compound & space group & system & method & remark & result \\
\hline
chalcopyrite-type zinc silicon phosphide & - & Si-site Bi, 1 in 8 & hybrid DFT (HSE06) & doubtful: it includes the strain energy of another functional's geometry & substitution energy 2.76 eV \\
InGa$_2$P$_2$Sb & #8 & neutral In antisite on the Ga site (next to 2 P and 2 Sb), 36-atom cell, from the pure elements & TM & doubtful: it includes the strain energy of another functional's geometry & formation energy 0.44 eV \\
W$_2$Mo$_2$Se$_3$Te$_5$ & #156 & neutral vacant Se site (site 3 of 3), 36-atom cell & PBE0@PBE & - & calculated widest gap near the Fermi level 1.424 eV; calculated gap between filled and empty levels 1.424 eV \\
V$_8$Ga$_4$B$_3$C & #160 & - & DFT (r2SCAN) & - & density 6.210 g/cm³; mean distance to the nearest neighbour 2.202 Å; lattice constant a 5.879 Å; lattice constant c 19.58 Å; mean distance from C to its 6 nearest neighbours 2.021 Å; mean distance from B to its 6 nearest neighbours 2.066 Å \\
SrSiV$_2$O$_8$ (10$\bar{1}$0) & #147 & 9.2 Å film & hybrid DFT (HSE06) & doubtful: it includes the strain energy of another functional's geometry & surface energy 0.70 J/m2 \\
MgAu$_4$CuAl$_2$ (10$\bar{1}$0) & #166 & 3.9 Å film & HSE12 & doubtful: it includes the strain energy of another functional's geometry & surface energy 1.05 J/m2 \\
CaGa$_4$ (1 0 0) & #139 & 13.0 Å film & DFT-PBEsol & - & surface energy 0.74 J/m2 \\
BaPbTiSnO$_6$ & #47 & - & DFT-PBEsol & - & volume 13.0 Å³/atom \\